Computed values

At the LAK level, interstitial oxygen in an m-HfO2(010) stack contacted on both sides by TiN(001) electrodes (2.1 Å from the electrode's outer plane at interface 2, 9.4×10¹³ per cm²) (remark: one site in one model; the defect moves or rebonds away from this site; includes another atom's leaving its site; not checked against measurements) shows an E_form (E_F = electrode Fermi level, μ referenced to molecular O2) of -5.52 eV. At the r²SCAN level, substitutional H at the O site in orthorhombic Hf0.5Zr0.5O2 between TiN(111) electrodes with an excess of 5.6 O per nm² (1.9 Å from the electrode's outer plane at interface 1, at a site bonded to 2 Hf + 3 Ti, 6.3×10¹³ per cm²) (remark: one site in one model; not checked against measurements) shows an E_form (E_F = electrode Fermi level, μ referenced to molecular H2 and O2) of 5.30 eV. According to PBEsol, Si on Mo's site in a stack of amorphous Al2O3 between Mo(110) electrodes (in the electrode's outer plane at interface 1, at a site bonded to 3 Al + 10 Mo, 8.9×10¹³ per cm²) (remark: one site in one model; includes a wider rearrangement of the stack; not checked against measurements) has a formation energy at the electrode's Fermi level (against Si and bcc Mo) of -0.86 eV. At the LAK level, interstitial N in a stack of monoclinic ZrO2(010) between TiN(001) electrodes (2.0 Å from the electrode's outer plane at interface 1, 9.2×10¹³ per cm²) (remark: one site in one model; the defect moves or rebonds away from this site; not checked against measurements) shows an E_form (E_F = electrode Fermi level, μ referenced to molecular N2) of -2.71 eV. At the LAK level, interstitial H in a stack of monoclinic HfO2(001) between TaN(001) electrodes (3.3 Å inside the electrode from interface 1, 7.5×10¹³ per cm²) (remark: one site in one model; includes a wider rearrangement of the stack; not checked against measurements) shows an E_form (E_F = electrode Fermi level, μ referenced to molecular H2) of 0.82 eV. According to HSE06, an O vacancy in an W(110)/monoclinic HfO2(010)/W(110) stack with 5.6 more O per nm² (7.3 Å from the electrode's outer plane at interface 2, in the monoclinic HfO2, at a site bonded to 3 Hf, 9.4×10¹³ per cm²) (remark: one site in one model; not checked against measurements) has an E_form (E_F = electrode Fermi level, μ referenced to molecular O2) of 6.42 eV, an energy change on transferring O from this site to an interstitial site within the gate metal (negative if favorable) of 6.98 eV and an energy cost of taking O from this site to the nearer interface (negative = energy gain) of 2.76 eV. According to r²SCAN, N on O's site in a stack of monoclinic HfO2(001) between Ti3AlC(001) electrodes (8.7 Å from the electrode's outer plane at interface 1, in the monoclinic HfO2, at a site bonded to 3 Hf, 7.5×10¹³ per cm²) (remark: one site in one model; not checked against measurements) has an E_form (E_F = electrode Fermi level, μ referenced to molecular N2 and O2) of 2.90 eV. At the r²SCAN level, interstitial O in a stack of amorphous Al2O3 between TiN(001) electrodes (1.9 Å from the electrode's outer plane at interface 1, 8.6×10¹³ per cm²) (remark: one site in one model; the defect moves or rebonds away from this site; includes a wider rearrangement of the stack; not checked against measurements) shows an E_form (E_F = electrode Fermi level, μ referenced to molecular O2) of -5.20 eV.